r2SCAN+rVV10 with HSE06 band edges gives WS2 on SnSe2 a conduction band offset (WS2 relative to SnSe2) of 1.232 eV.
r2SCAN+rVV10 with HSE06 band edges predicts that Mo0.25W0.75Te2 on WSeS has a conduction band offset (Mo0.25W0.75Te2 relative to WSeS) of 0.338 eV.